Simulation summary

According to r²SCAN, monoclinic yttrium oxyhydroxide (remark: without LO-TO splitting) has an ω<sub>max</sub>(Γ) of 3808 1/cm.